{"compound": "rhombohedral HgCdTeS", "space_group": "R3m, #160", "method": "r2SCAN with spin–orbit coupling", "remark": "The undoped crystal's own electrons and holes change the coefficient by 10 μV/K or more up to 10¹⁹ per cm³ at 300 K, up to 10¹⁹ at 600 K and up to 10²⁰ at 900 K, and the second set's often at heavier doping and lower temperature too. Those values, of which some even have their sign reversed, hang on the gap, and on giving electrons and holes the same relaxation time. r2SCAN can close a real gap. HSE06 gives these bands a gap of 0.04 eV", "undoped conductivity σ divided by scattering time τ at room temperature [×10¹⁸ per Ω m s]": 0.74, "undoped conductivity σ divided by scattering time τ at 600 K [×10¹⁸ per Ω m s]": 2.1, "undoped conductivity σ divided by scattering time τ at 900 K [×10¹⁸ per Ω m s]": 3.8}
{"compound": "monoclinic SrTeSe2", "space_group": "Pm, #6", "method": "r2SCAN with spin–orbit coupling", "remark": "The undoped crystal's own electrons and holes change the coefficient by 10 μV/K or more up to 10¹⁸ per cm³ at 600 K and up to 10¹⁹ at 900 K, and the second set's often at heavier doping and lower temperature too. Those values, of which some even have their sign reversed, hang on the gap, and on giving electrons and holes the same relaxation time. r2SCAN usually makes a gap too narrow. HSE06 gives these bands a gap of 0.78 eV", "ratio of electrical conductivity to relaxation time along the highest-conductivity axis at room temperature without doping [×10¹⁸ per Ω m s]": 0.00015, "ratio of electrical conductivity to relaxation time along the highest-conductivity axis at 600 K without doping [×10¹⁸ per Ω m s]": 0.052, "ratio of electrical conductivity to relaxation time along the highest-conductivity axis at 900 K without doping [×10¹⁸ per Ω m s]": 0.51, "σ/τ (no doping, second principal direction, T = 300 K) [×10¹⁸ per Ω m s]": 0.00013, "σ/τ (no doping, second principal direction, T = 600 K) [×10¹⁸ per Ω m s]": 0.039, "σ/τ (no doping, second principal direction, T = 900 K) [×10¹⁸ per Ω m s]": 0.36}